| crystal | space group | experimental value | method | result |
|---|---|---|---|---|
| cubic Hg3Te2Cl2 | I213 | band gap = 3.0 eV | HSE06 | calculated band gap Eg 2.95 eV |
| trigonal LiAl3Ti2O9 | P3 | - | r²SCAN | V/N 9.2 Å3/atom |